Calculated properties

| compound | system | method | remark | Ir 4f7/2 BE (vs. E_F, one-point calibration to experiment) [eV] | Ir 4f7/2 core-level shift with respect to the substrate line [eV] |
|---|---|---|---|---|---|
| O-covered Ir(111) (0.25 ML, fcc sites, 2×2) | surface Ir atom (bonded to 9 Ir, and to 2 C of the adsorbate; 1.1 Å below the adsorbate-free surface's top heavy atom; one of 2 alike) beside the adsorbed product of the step RuCp2 → Ru(C5H5)* + C5H5*, adsorbate coverage of 0.98 per nm² | RPBE ΔSCF on r2SCAN+rVV10 geometries | its lab check passed, but had no case like this; the product may have lower forms | 60.58 | -0.22 |